Calculated properties

- cubic zirconium nitride (ZrN) (space group Fm-3m), iridium incorporated on the zirconium sublattice: DFT (r2SCAN) Bader charge of Ir -0.19 e, magnetic moment of Ir 0 μB, relaxation volume 4.6 Å³, shortest Ir-N distance 2.03 Å, shortest Ir-Zr distance 2.54 Å
- Ir atom inserted into amorphous AlN, charge state 0, averaged over the lowest-energy site in each cell: DFT (r2SCAN) (remark: a learned potential made the glass) Bader charge of Ir -0.83 e, net spin moment 1 μB